Computed values

At the B1WC level, Li3CeSb2 in #164 shows a magnetization M of 0.17 μB/atom.

At the PET-OMat-S (machine-learned potential) level, a sheet of WMoS3Se (-1% uniaxial strain in its plane, at right angles to a shortest lattice vector) shows a lowest zone-centre optic mode frequency (negative when imaginary) of 124.4 cm⁻¹.

At the SG4 level, β-tellurium(VI) oxide shows a bulk modulus of 97 GPa.

According to r²SCAN, LiCoN in #31 (+4.5% biaxial strain in the (010) plane, other dimensions held) has a mean density of states in a window of roughly ±0.2 eV centred on E_F of 0.581 states/eV per atom, a strain energy E_s of 27.90 meV/atom and an average in-plane stress (tensile positive) of 9.941 GPa.

According to PET-OMat-S (machine-learned potential), FeAlSi2 in #63 (+3% uniaxial strain along [001]) has a volume per atom of 13.2 Å^3/atom.

According to HSE06, Mn2Ni3Au3 in #47 has a mean density of states in a window of roughly ±0.2 eV centred on E_F of 0.243 states/eV per atom and a largest single-site spin moment (m_max) of 4.403 μ_B.

At the HSE06 level, CoNiMn2 in #187 (remark: doubtful: the run may have ended in a false, metastable or unconverged electronic or spin state) shows a lowest zone-centre optic mode frequency (negative when imaginary) of 66.32 cm⁻¹.

At the r²SCAN level, Ca5Pt4 in #12 (+2.25% biaxial strain in the (001) plane) shows a volume per atom of 24.5 Å^3/atom.

According to r²SCAN, SrCaAsN in #63 has a mean density of states in a window of roughly ±0.2 eV centred on E_F of 0.359 states/eV per atom.

According to r²SCAN, LaMo2SiGeC in #99 has a bulk modulus of 168 GPa.

According to r²SCAN, Zr2NiGeSi in #12 (-1.2% biaxial strain in the (001) plane) has a distance from nickel to the furthest atom in its first coordination sphere of 2.438 Å and an out-of-plane strain ε_⊥ for the (001) orientation of 0.993 %.

At the HSE06 level, Hf6CoTe2 in #189 (remark: doubtful: it includes the strain energy of another functional's geometry) shows a ΔE_f of -0.45 eV atom⁻¹.

According to r2SCAN+rVV10, SrYFe2O5 in P4/mmm has a ΔE_f of -2.57 eV atom⁻¹.

At the r²SCAN level, RbCuCoTe2 in I-4m2 shows a theoretical density of 5.527 g/cm³, a mean nearest-neighbor separation of 2.867 Å, a cell length a of 4.272 Å, a c-axis length of 15.25 Å and a mean bond length between the Co site and its 8 nearest neighbours of 2.831 Å.

According to PBEsol+SOC, ScP (scandium monophosphide) in #194 has a mean density of states in a window of roughly ±0.2 eV centred on E_F of 0.176 states/eV per atom.

According to GW (G₀W₀@r2SCAN), B2SbAs in #8 has a computed E_g^dir of 1.284 eV.

According to PET-OMat-S (machine-learned potential), Ta4Co3Ni in #38 (remark: without LO-TO splitting) has a highest-frequency Γ mode without LO–TO splitting of 231 cm⁻¹.

According to HSE06, CrAs2 (chromium diarsenide) in #34 has a largest single-site spin moment (m_max) of 2.994 μ_B.

According to PBEsol, Co2Ag2Ir3 in #8 (-0.8% biaxial strain in the (001) plane) has a volume per atom of 13.7 Å^3/atom.

At the PBEsol level, Sr2NiPtO6 in #164 shows a theoretical density of 6.755 g/cm³, a mean nearest-neighbor separation of 2.049 Å, a cell length a of 5.380 Å, a c-axis length of 5.149 Å and a mean distance between the Sr site and its first-shell neighbors of 2.931 Å.

According to PBEsol, Mg2GdPt9 in #166 has a mean density of states in a window of roughly ±0.4 eV centred on E_F of 0.660 states/eV per atom, a spin polarisation of the electronic states near the Fermi level of -2.54 % and a largest single-site spin moment (m_max) of 6.761 μ_B.

According to vdW-DF-cx, FeCo2Pd in #123 (remark: doubtful: it includes the strain energy of another functional's geometry) has a ΔE_f of 0.05 eV atom⁻¹.

At the LDA level, La3Cu2Sn4 in #12 (+2% biaxial strain in the (100) plane, other dimensions held) shows a computed E_g of 0.00 eV.

At the HSE06 level, ScPO4 (scandium orthophosphate) in #63 shows a computed E_g^dir of 5.606 eV.

According to HSE06, Mg2ZrTiO6 in R3 (+2.4% biaxial strain in the (11-20) plane, other dimensions held) has a computed E_g^dir of 5.138 eV.

According to LDA, NiPtSn8 in #21 has a computed E_g of 0.00 eV.

According to LDA, TaMo2Si2C5 in #156 (remark: doubtful: it includes the strain energy of another functional's geometry) has a ΔE_f of 0.16 eV atom⁻¹.

At the EAM (force field) level, CoNiPt2 in #187 shows an elastic constant C44 of 54.02 GPa, a ν (Hill average) of 0.387, a polycrystalline longitudinal sound velocity of 4.275 km s⁻¹, a transverse wave speed c_T in a polycrystalline solid of 1.836 km s⁻¹ and a Debye temperature from elastic constants of 265.4 K.

According to MACE-MPA-0 (machine-learned potential), Y2SO6 in #121 has a bulk modulus of 125 GPa.

At the PET-OMat-S (machine-learned potential) level, La4Ni3PdO10 in #2 shows a lowest zone-centre optic mode frequency (negative when imaginary) of 63.27 cm⁻¹.

At the PBEsol+D3(BJ) level, GeS2 in I-42d (+2% biaxial strain in the (100) plane) shows a computed E_g^dir of 2.372 eV.

At the MACE-MPA-0 (machine-learned potential) level, MgHfNbC in #10 shows a ΔE_f of -0.42 eV atom⁻¹.